Computed values

Crystal; Case; Method; Remark; Thermochemical onset at 0 K [eV]
gas-phase dissociative ionization e⁻ + Si(NMe2)2 → Si(NMe2) + NMe2⁺ (rearranged) + 2 e⁻; -; ωB97M-V//ωB97X-D3(BJ); not checked against measurements; 9.35
gas-phase dissociative ionization e⁻ + AsMe2(NHtBu) → AsMe(NHtBu) + CH3⁺ + 2 e⁻; -; CCSD(T)//ωB97X-D3(BJ); not checked against measurements; 12.42
gas-phase ion-pair formation e⁻ + Mo(NtBu)Me → Mo(NtBu)⁺ + CH3⁻ + e⁻; -; CCSD(T)//ωB97X-D3(BJ); "not checked against measurements; some of this molecule's thresholds have a large triples correction"; 8.74
the gas-phase dissociative ionization e⁻ + SiH(NMe2)2 → SiH(NMe2) + NMe2⁺ (rearranged) + 2 e⁻; -; B2GP-PLYP-D3(BJ)//ωB97X-D3(BJ); not checked against measurements; 7.96
gas-phase dissociative ionization e⁻ + MgCpCl → MgCp + Cl⁺ + 2 e⁻; -; r2SCAN-D4//ωB97X-D3(BJ); not checked against measurements; 17.87
gas-phase dissociative electron attachment e⁻ + SbMe2(NHtBu) → SbMe2 + NHtBu⁻; -; ωB97M-V//ωB97X-D3(BJ); not checked against measurements; 1.81
gas-phase dissociative electron attachment e⁻ + Mo(vtms)(CO)5 → Mo(CO)5⁻ + SiMe3(vinyl); vtms: vinyltrimethylsilane; PBE0-D3(BJ)//ωB97X-D3(BJ); not checked against measurements; -0.76
gas-phase ion-pair formation e⁻ + Ni(allyl)(hfac) → Ni(hfac)⁻ + allyl⁺ + e⁻; hfac: hexafluoroacetylacetonato; r2SCAN-D4//ωB97X-D3(BJ); "not checked against measurements; a ground state's spin is unsure"; 9.54
gas-phase dissociative electron attachment e⁻ + BMe3(PMe3) → BMe2(PMe3)⁻ + CH3; -; r2SCAN-D4//ωB97X-D3(BJ); not checked against measurements; 3.61
gas-phase ion-pair formation e⁻ + WCl₅·C5H5N → [WCl₄·C5H5N]⁺ + Cl⁻ + e⁻; py: pyridine; ωB97M-V//ωB97X-D3(BJ); not checked against measurements; 6.48
gas-phase dissociative ionization e⁻ + TiH(vinyl)3 → TiH(vinyl)2⁺ + C2H3 + 2 e⁻; -; ωB97M-V//ωB97X-D3(BJ); not checked against measurements; 9.54
gas-phase dissociative electron attachment e⁻ + SiCl3(hfac) → SiCl2(hfac) + Cl⁻; hfac: hexafluoroacetylacetonato; B2GP-PLYP-D3(BJ)//ωB97X-D3(BJ); not checked against measurements; -1.04